Compound & Symmetry & Functional & Result \\
\hline
rubidium potassium neptunium selenide (Rb₃KNp₂Se₆) & #12 & r2SCAN+rVV10 & distance to the next valence band of its spin 0.07 eV \\
Ag₂CdGeTe₂Se₂ & #42 & r2SCAN+rVV10 & permittivity at 633 nm (ε1) 7.3; permittivity at 633 nm (ε2) 5.1 \\
Na₄Al₃Ge₃O₁₂Br & #218 & DFT-r2SCAN & mean electron mass 0.47 m_e \\
cerium neptunium oxide (Ce₄NpO₁₀) & #139 & DFT-r2SCAN & energy of formation -3.71 eV/atom \\
cesium potassium zinc antimonide (CsK₃ZnSb₂) & #194 & r2SCAN+rVV10 & mean Bader charge (Cs) 0.68 e; mean Bader charge (K) 0.75 e; mean Bader charge (Zn) -0.07 e; mean Bader charge (Sb) -1.43 e \\
(NO2)OsF6 & Cmmm & r2SCAN+rVV10 & mean Bader charge (Os) 2.76 e; mean Bader charge (N) 1.07 e; mean Bader charge (O) -0.08 e; mean Bader charge (F) -0.61 e \\
Hf2ZrRh3 & P-3m1 & DFT-r2SCAN & interband ε2 (0.5 eV) 125; interband ε2 (0.75 eV) 63; interband ε2 (1 eV) 36; interband ε2 (1.25 eV) 21; interband ε2 (1.5 eV) 18; interband ε2 (2 eV) 13 \\
barium strontium rhodium oxide (Ba₃SrRhO₆) & #167 & DFT-r2SCAN & bulk over shear modulus 2.19; longitudinal sound speed 4.96 km/s; transverse sound speed 2.64 km/s; mean sound speed 2.95 km/s; Debye temperature 344 K; minimum lattice thermal conductivity 0.87 W/(m K) \\
C₁₁H₁₁Br₂NO₅ & #2 & DFT-r2SCAN & r2SCAN gap without the coupling 2.13 eV \\
AmSI & R-3m & r2SCAN+rVV10 & volume 32.4 Å³/atom \\
intermetallic Nb₅Ga₂Sn & #69 & DFT-r2SCAN & electrons per atom (filled shells, Nb 4d) 4.3; band centre from the Fermi level (filled shells, Nb 4d) -1.99 eV; electrons per atom (filled shells, Ga 4s) 1.0; band centre from the Fermi level (filled shells, Ga 4s) -7.07 eV; electrons per atom (filled shells, Ga 4p) 2.3; band centre from the Fermi level (filled shells, Ga 4p) -2.80 eV \\
intermetallic Mg₄Au₃Ga & #123 & DFT-r2SCAN & bulk modulus 79 GPa \\
Y4NiAl & P21/m & DFT-r2SCAN & interband ε2 (0.5 eV) 65; interband ε2 (0.75 eV) 44; interband ε2 (1 eV) 36; interband ε2 (1.25 eV) 28; interband ε2 (1.5 eV) 21; interband ε2 (2 eV) 17 \\
Am₂PoO₂ & #139 & DFT-r2SCAN & computed band gap 0.00 eV \\
intermetallic CaMg₃Ag₂ & #194 & DFT-r2SCAN & electrons per atom (filled shells, Ag 4d) 9.9; band centre from the Fermi level (filled shells, Ag 4d) -5.16 eV \\
CsPrSiTe₄ & #11 & r2SCAN+rVV10 shifted to the HSE06 gap & refractive index at long wavelengths 2.60; electronic permittivity 6.77; refractive index at 589 nm 2.96; birefringence at long wavelengths 0.165; birefringence at 589 nm 0.360; onset of direct absorption at 1 per μm 2.19 eV \\